Calculated properties

## AuCsSe (space group Cmcm), uniaxial [100] strain of +1.2%
MACE-MPA-0 (machine-learned potential) results
remark: doubtful: it relaxed to a cell whose proportions differ from the given one's by over 8%
total energy per atom referenced to zero strain: 0.414 meV per atom
uniaxial stress σ (positive in tension): 0.280 GPa

## Cr₂CN (space group P6̄m2), uniaxial [0001] strain of -3%
SevenNet-l3i5 (machine-learned potential) results
total energy per atom referenced to zero strain: 12.57 meV per atom
uniaxial stress σ (positive in tension): -13.96 GPa

## CrO₃ (chromic anhydride) (space group Ama2), uniaxial [001] strain of +0.75%
DFT-LDA results
computed band gap E_g: 1.80 eV
lab value: unstrained CrO3 (Ama2): optical gap 2.0 eV

## NiAgAsCl (space group R3m)
DFT (PBEsol) results
a-axis lattice constant: 3.266 Å
lattice parameter c: 22.59 Å
volumetric mass density: 6.612 g/cc
⟨d_NN⟩: 2.393 Å
minimum distance from As to its nearest neighbors: 2.310 Å
distance from As to its farthest first-shell neighbor: 2.467 Å

## ordered Cd₀.₅Zn₀.₅O (space group P3m1), (0001) biaxial strain, ε = -1.2%
DFT (PBEsol) results
total energy per atom referenced to zero strain: 2.081 meV per atom
avg. in-plane stress (+ = tension): -1.695 GPa

## AuNaClBr (space group R3m)
DFT (r2SCAN) results
atomic volume: 28.8 Å³/atom

## L12 AuCu3 (space group Pm-3m), +0.75% shear strain between [110] and [001]
PET-MAD-S 1.6 (machine-learned potential) results
total energy per atom referenced to zero strain: 0.135 meV per atom
shear stress τ: 0.465 GPa

## CuW₂Ti₂ (space group Cm), uniaxial strain ∥ [010]: +2%, transverse dimensions constant
EAM (force field) results
remark: doubtful: it relaxed to a cell whose proportions differ from the given one's by over 8%
total energy per atom referenced to zero strain: 5.504 meV per atom
uniaxial stress σ (positive in tension): 5.512 GPa